{"formula": "WI₄(ads) on W(110)", "xc": "rev-vdW-DF2", "remark": "some starts fell apart, so it may be short-lived", "shortest bond from adsorbate W to surface W [Å]": 2.52, "shortest bond from adsorbate I to surface W [Å]": 2.85, "longest W-I bond length within the adsorbate [Å]": 3.06}